Computed values

Ti₄CN in I-4m2, oxygen-on-nitrogen substitution (ON), 1/5 substitution by AM05 (remark: doubtful: it includes the strain energy of another functional's geometry) => ΔE_sub -1.47 eV
TaWN2 in P-6m2, C substituting for N, 1 in 18 by r²SCAN => ΔE_sub -0.13 eV
ordered AlP₀.₂₅As₀.₅Sb₀.₂₅ in P-42m, tellurium-on-phosphorus substitution (TeP), 1/4 substitution by GGA-PBE => ΔE_sub 1.05 eV
Bi₂SbSe₃ in P-3m1, lead-on-antimony substitution (PbSb), 1/4 substitution by MS2 (remark: doubtful: it includes the strain energy of another functional's geometry) => ΔE_sub -0.80 eV
TaNbO5 in Pm, Zr substituting for Ta, 1 in 4 by revTPSS (remark: doubtful: it includes the strain energy of another functional's geometry) => ΔE_sub 0.56 eV
HfNb₂CN₂ in P-3m1, sodium-on-hafnium substitution (NaHf), 1/4 substitution by PET-OMat-S (machine-learned potential) => ΔE_sub 1.46 eV
TiSnSe4 in P2/m, As substituting for Se (next to 1 Sn and 2 Ti), 1 in 16 by r2SCAN+D3(BJ) => ΔE_sub 1.15 eV
Zn₄ZrSb₂As₂ in P4/mmm, bismuth-on-zirconium substitution (BiZr), 1/4 substitution by GGA-PBE (remark: doubtful: it includes the strain energy of another functional's geometry) => ΔE_sub 2.45 eV
Hf₂ZrS₆, phosphorus-on-sulfur substitution (PS) (next to 3 Hf) in a sheet, 1/18 substitution by GGA-PBEsol (remark: doubtful) => ΔE_sub 2.76 eV
CaCd₂P₂ in P-3m1, arsenic-on-phosphorus substitution (AsP), 1/12 substitution by DFT-LDA => ΔE_sub -0.05 eV
CuPt-ordered InAs₀.₅Sb₀.₅ in R3m, silicon-on-antimony substitution (SiSb), 1/7 substitution by GGA-PBEsol => ΔE_sub 0.89 eV
ordered Si₀.₅Ge₀.₂₅Sn₀.₂₅ in Pmm2, gallium-on-silicon substitution (GaSi) (next to 2 Si and 2 Sn), biaxial ε∥ = -2.4% on (001) ≡ {001}_tet, doping level 1/16 by DFT-LDA (remark: doubtful) => ΔE_sub 0.00 eV
ordered Sn₀.₅Ge₀.₅O in P4/nmm, nitrogen-on-oxygen substitution (NO) (next to 4 Ge), 1/16 substitution by SevenNet-0 (machine-learned potential) (remark: doubtful: it includes the strain energy of another functional's geometry) => ΔE_sub 3.03 eV
In2YAlN4 in Pm, Pb substituting for Y, 1 in 4 by GGA-PBE (remark: doubtful: it includes the strain energy of another functional's geometry) => ΔE_sub 4.92 eV
Mg2CdZnS4 in R3m, Br substituting for S (next to 3 Mg and 1 Zn), 1 in 16 by GGA-PBEsol (remark: doubtful) => ΔE_sub 1.51 eV
Ge₂SiN₄ in Pm, aluminum-on-germanium substitution (AlGe) (site 3 of 4), 1/12 substitution by GGA-PBE => ΔE_sub -1.32 eV
MoCoAl₂ in P4/mmm, iron-on-molybdenum substitution (FeMo), 1/8 substitution by GGA-PBE => ΔE_sub -0.29 eV
CoPtSi₄ in R-3m, iron-on-cobalt substitution (FeCo), 1/4 substitution by MACE-MPA-0 (machine-learned potential) => ΔE_sub 0.42 eV
PtPd₂ in P-3m1, cobalt-on-palladium substitution (CoPd) (next to 12 Pd), 1/16 substitution by r2SCAN+rVV10 (remark: doubtful: it includes the strain energy of another functional's geometry) => ΔE_sub -0.28 eV
Zr₃GeO₈ in I-42m, yttrium-on-zirconium substitution (YZr) (8-fold site), 1/6 substitution by GGA-PBEsol => ΔE_sub 2.13 eV
BC8 C, boron at a substitutional site (BC), 1/32 substitution by PW91 (remark: doubtful: it includes the strain energy of another functional's geometry) => ΔE_sub 1.38 eV
YSc₃AlN₅ in R3m, oxygen-on-nitrogen substitution (ON) (site 1 of 5), 1/15 substitution by GGA-PBE (remark: doubtful) => ΔE_sub -3.12 eV
LaCl₃ in P-3, selenium-on-chlorine substitution (SeCl), 1/18 substitution by SevenNet-0 (machine-learned potential) => ΔE_sub 2.39 eV
SnSi₅C₆ in P3m1, indium-on-silicon substitution (InSi) (site 5 of 5), 1/15 substitution by MACE-MPA-0 (machine-learned potential) => ΔE_sub 2.72 eV